## H:Si(111) surface, reaction SnH4(g) + H* → SnH3* + H2(g) (exchange with a surface group; the molecule's Sn atom gives one of its own H atoms to the leaving group, and takes the surface's) at a surface Si atom, 1.15 nm² supercell
transition-state theory on r²SCAN+rVV10 results
remark: not checked against measurements
log10 of the rate of crossing the barrier in s⁻¹ (from the gas at 1 Torr, per free site, 400 °C): -9.0
log10 of the rate of crossing the barrier in s⁻¹ (from the gas at 1 Torr, per free site, 600 °C): -5.7
log10 of the rate of crossing the barrier in s⁻¹ (from the gas at 1 Torr, per free site, 800 °C): -3.6
log10 of the rate of crossing the barrier in s⁻¹ (from the gas at 1 Torr, per free site, 1000 °C): -2.1

## Si-Si bond rupture of SiH₂-Si under attack by water (with help from NH₃) in aqueous solution, on an edge of a ten-atom cage of silicon with H caps, as on a (100) face (cluster model), 3 additional explicit water molecules, 1 M etchant, direct pathway without adduct formation
LC-ωPBE-D3(BJ)/SMD//B3LYP-D4 results
remark: this method missed its lab check
Gibbs energy barrier at 25 °C (largest rise from the reactants or any minimum reached first): 80.4 kJ/mol
log10 of the Eyring rate per bond in s⁻¹ (25 °C, 1 mol/L of etchant): -1.3

## the gas-phase dissociative ionization e⁻ + LaCl3(thf) → LaCl3⁺ + THF + 2 e⁻, thf: tetrahydrofuran
r²SCAN-D4//ωB97X-D3(BJ) results
remark: not checked against measurements
thermochemical threshold energy at 0 K: 11.18 eV

## a-GaZnO (Ga:Zn = 2:1), O atom (bonded to 3 Ga; 3.36 Å from the defect) at an O vacancy (charge +2; the missing O was bonded to 2 Ga and 1 Zn; nearest metals Ga at 1.8 Å, Zn at 2.3 Å, Ga at 2.4 Å, Ga at 3.1 Å and Ga at 3.1 Å)
r2SCAN results
remark: not checked against measurements; a learned potential made the glass; without the cell's charged background, about 0.2 eV higher per unit of positive charge; with the core hole its sign may differ
initial-state O 1s binding-energy shift (relative to its element's mean in the defect-free film): 0.67 eV
initial-state O 1s binding-energy shift (relative to the same atom without the defect): -0.02 eV

## alpha-Al2O3 (space group R-3c), Ni on Al's site, charge -1, spin 1, about C3 symmetry, nucleus: Al with 6 O at 1.86 to 1.98 Å, 3.49 Å from the atom with the most spin, mean of 3 alike
HSE06 results
remark: the isotropic part lacks core polarization
isotropic ²⁷Al hyperfine coupling a: 0.23 MHz
axial ²⁷Al hyperfine coupling b (A∥ = a + 2b): 0.47 MHz

## cubic indium phosphide (space group F4̄3m), interstitial Ni, defect charge +1, spin moment 1 μ_B, phonon-electron scattering not included
HSE06 (partly with r²SCAN force constants) + T-matrix and Boltzmann transport results
remark: the same calculation in r2SCAN missed its lab check on dopants that give free carriers; the defect's scattering is probably a little low; leaves out scattering by the defect's spin or reorientation; from a small supercell, whose images affect the defect strongly
threshold defect concentration (lowering the lattice thermal conductivity at 300 K by 10%): 1.9e+18 cm⁻³
threshold defect concentration (lowering the lattice thermal conductivity at 300 K by 50%): 3.9e+19 cm⁻³

## rutile germanium dioxide, As incorporated on the Ge sublattice paired with As incorporated on the Ge sublattice, charge +1, spin 1/2, about C2v symmetry, nucleus: As with 6 O at 1.88 to 2.01 Å, part of the defect and with the most spin
HSE06 results
remark: this charge is never the stable one; the isotropic part lacks core polarization; in a test radical the isotropic part was over 25% off the all-electron value
isotropic ⁷⁵As hyperfine coupling a: 7844 MHz
axial ⁷⁵As hyperfine coupling b (A∥ = a + 2b): 4.36 MHz

## amorphous HfO₂ on an amorphous InGa₃Zn₂O₈ substrate, Ga atom (bonded to 4 O at 1.76 to 1.89 Å; 2.8 Å from the defect's centre; 2.0 Å into the amorphous InGa3Zn2O8 from the interface) at an O vacancy with added F (charge +1; 1.1 Å into the amorphous InGa3Zn2O8 from the interface) in a stack
PBEsol ΔSCF on HSE06 geometries results
remark: atoms' shifts narrowly missed their lab check; one small model of the interface; includes a wider rearrangement of the stack
core-level Ga 2p binding-energy shift (relative to the mean line inside the amorphous InGa3Zn2O8 without the defect): -0.19 eV
initial-state part of the Ga 2p shift (relative to the mean line inside the amorphous InGa3Zn2O8 without the defect): -0.19 eV
final-state (screening) part of the Ga 2p shift (relative to the mean line inside the amorphous InGa3Zn2O8 without the defect): 0.00 eV